crystal & case & theory & remark & result \\
\hline
2×1-reconstructed Si(100) with both atoms of each dimer terminated by one H apiece & reaction Si-H* + SiHCl3 → Si-SiHCl2* + HCl, in-plane cell area 1.18 nm², pressure of the gas 10 Pa & transition-state theory on rev-vdW-DF2//r²SCAN+rVV10 & this method missed its lab check on sticking probabilities; with estimated vibrations & log10 of the surface reaction rate constant relative to the adsorbed state, k in s⁻¹, T = 250 °C -4.3 \\
non-crystalline In–Ga–Zn oxide with [In]:[Ga]:[Zn] = 4:2:3 & O atom (bonded to 3 In and 1 Ga; 3.25 Å from the defect) at interstitial H (charge -1; as a hydroxyl; nearest metals Ga at 2.4 Å, Zn at 2.5 Å, Ga at 2.8 Å, Ga at 2.9 Å and In at 3.0 Å) & r2SCAN meta-GGA & such values missed their lab check; a learned potential made the glass; it may ionize in a larger cell; metals trap two of the electrons, and in HSE06 such forms are almost never as stable as charge +1; includes a lasting rearrangement of the glass & C_Q(¹⁷O) -2.60 MHz; asymmetry parameter η of the electric field gradient tensor 0.34 \\
surface reaction Al(C2H5)F2_ads → AlF2_ads + C2H5_ads on Al3Ta(110), Al termination & - & harmonic transition-state theory on rev-vdW-DF2 & this method missed its lab check on barriers & log10 k_fwd (s⁻¹) at 200 °C 3.6; log10 k_fwd (s⁻¹) at 300 °C 5.2; log10 k_fwd (s⁻¹) at 400 °C 6.4; log10 of the reverse rate constant in s⁻¹ at 300 °C, per site at unit coverages 11.2; log₁₀ of the surface reaction probability per collision from the gas phase at 300 °C 0.0 \\
self-trapped hole center in the peroxide configuration (q = +2) in amorphous In-Ga-Zn oxide (10:1:1 cation ratio) & within a few Å of an O site at EV, initially d(O–Zn) = 1.87 Å and d(O–In) = 2.05, 2.32 Å, EF = EC, vs. pristine film & HISS & a learned potential made the glass; not checked against measurements, and a related check on crystals missed; one site in one model & charged-state formation energy (q = +2) 3.12 eV \\